Simulation summary

[transition-state theory on optB88-vdW//r²SCAN+rVV10] amorphous SiO2 with 4.1 OH per nm², reaction O-H* + Zr(NMe2)4 → O-Zr(NMe2)3* + HNMe2 (Zr(NMe2)4 = tetrakis(dimethylamido)zirconium) at a full inhibitor layer of bis(dimethylamino)dimethylsilane (bound by SiMe2(NMe2)2 + H* → SiC4H12N* + C2H7N; 2.1 per nm²), 1.45 nm² cell, gas at 10 Pa (remark: not checked against measurements; one patch of a glass that a learned potential made; the slab has a lower form; with estimated vibrations): common logarithm of the net per-site reaction rate in s⁻¹ at 150 °C, competition from other reactions ignored = -1.1, common logarithm of the net per-site reaction rate in s⁻¹ at 250 °C, competition from other reactions ignored = -1.9, common logarithm of the net per-site reaction rate in s⁻¹ at 350 °C, competition from other reactions ignored = -2.4
[transition-state theory on r²SCAN+rVV10] bare Ru(0001), reaction [C6H15O3Si]* + Hf(OtBu)4 → OtBu* + [C6H15O3Si]Hf(OtBu)3* (Hf(OtBu)4 = tetrakis(tert-butoxo)hafnium) at a full inhibitor layer of trimethoxy(propyl)silane (bound by Si(nPr)(OMe)3 → SiC6H15O3* + ½ H2; 1.9 per nm²), 1.57 nm² cell, gas at 10 Pa (remark: not checked against measurements; a structure isn't fully relaxed; from a constrained structure, not a true saddle; the final products' energy is unknown; with estimated vibrations): common logarithm of the net per-site reaction rate in s⁻¹ at 150 °C, competition from other reactions ignored = -30.4, common logarithm of the net per-site reaction rate in s⁻¹ at 250 °C, competition from other reactions ignored = -25.6, common logarithm of the net per-site reaction rate in s⁻¹ at 350 °C, competition from other reactions ignored = -22.3
[transition-state theory on r²SCAN+rVV10] bare W(110) surface, reaction Hf(NMe2)4 → Hf(NMe2)3* + NMe2* (Hf(NMe2)4 = tetrakis(dimethylamido)hafnium) at a full inhibitor layer of 2,2,6,6-tetramethyl-3,5-heptanedione (enol) (bound by Hthd → C11H19O2* + ½ H2; 1.3 per nm²), 1.48 nm² slab cell, gas phase at 10 Pa (remark: not checked against measurements; the product can fall back, so it assumes a further step that takes 1 s; with estimated vibrations): common logarithm of the net per-site reaction rate in s⁻¹ at 150 °C, competition from other reactions ignored = -19.5, common logarithm of the net per-site reaction rate in s⁻¹ at 250 °C, competition from other reactions ignored = -19.6, common logarithm of the net per-site reaction rate in s⁻¹ at 350 °C, competition from other reactions ignored = -19.6
[transition-state theory on ωB97M-V//r²SCAN+rVV10] amorphous Al₂O₃ surface with an OH density of 7.2 nm⁻², reaction Ru(dmbd)(CO)3 → Ru(dmbd)(CO)2* + CO (Ru(dmbd)(CO)3 = tricarbonyl(2,3-dimethylbutadiene)ruthenium), 1.11 nm² slab cell, gas phase at 10 Pa (remark: r2SCAN+rVV10 missed its lab check on sticking probabilities; one patch of a glass that a learned potential made; the slab has a lower form): common logarithm of the net per-site reaction rate in s⁻¹ at 150 °C, competition from other reactions ignored = -7.7, common logarithm of the net per-site reaction rate in s⁻¹ at 250 °C, competition from other reactions ignored = -6.6, common logarithm of the net per-site reaction rate in s⁻¹ at 350 °C, competition from other reactions ignored = -5.7, common logarithm of the net per-site reaction rate in s⁻¹ at 450 °C, competition from other reactions ignored = -5.1
[transition-state theory on rev-vdW-DF2//r²SCAN+rVV10] a-Si₃N₄ slab terminated by NH₂ (4.3 nm⁻²) and NH (4.3 nm⁻²), reaction N-H* + MoCl5 → N-MoCl4* + HCl, 1.16 nm² slab cell, gas phase at 10 Pa (remark: this method missed its lab check on sticking probabilities; includes a surface proton's move; its edge-sharing tetrahedra may be unusually reactive; one patch of a glass that a learned potential made; the adsorbed by-product has given its proton to another atom; the slab has a lower form): common logarithm of the net per-site reaction rate in s⁻¹ at 150 °C, competition from other reactions ignored = -4.2, common logarithm of the net per-site reaction rate in s⁻¹ at 250 °C, competition from other reactions ignored = -1.0, common logarithm of the net per-site reaction rate in s⁻¹ at 350 °C, competition from other reactions ignored = 1.2, common logarithm of the net per-site reaction rate in s⁻¹ at 450 °C, competition from other reactions ignored = 2.6